{"formula": "hexagonal ordered W0.5Mo0.5Te2", "sg": "P-6m2", "case": "(0001) in-plane biaxial strain of +1.5%", "xc": "LDA", "calculated smallest direct gap [eV]": 0.853}
{"formula": "orthorhombic TiSiO4", "sg": "C222_1", "xc": "r2SCAN+rVV10", "calculated smallest direct gap [eV]": 4.238}
{"formula": "cubic perovskite CsCdF3", "xc": "HSE03", "calculated smallest direct gap [eV]": 6.389}
{"formula": "rhombohedral ScGaO3", "sg": "R-3", "case": "lattice fixed to that of InGaO3", "xc": "HSE06", "calculated smallest direct gap [eV]": 5.622}